Within hybrid DFT (HSE06), a complex of a Ba-on-Hf substitution and Cu at an interstitial site in monoclinic HfO2 in P2_1/c, monoclinic (ground-state configuration in each charge state) (remark: it may have changed its form; not checked against measurements) is found to have a change in formation energy at -2% biaxial strain in the (001) plane (charge -1, Fermi level at the valence band top) of 1026 meV.

Within hybrid DFT (HSE06), a Sr-on-La substitution in rhombohedral LaAlO3 in R-3c, rhombohedral (ground-state configuration in each charge state) (remark: rough, as the host's stress is far from linear; the supercell may bias an open shell's anisotropy; it may have changed its form; not checked against measurements) is found to have a change in formation energy at -2% biaxial strain in the (001) plane (charge +1, Fermi level at the valence band top) of 19 meV.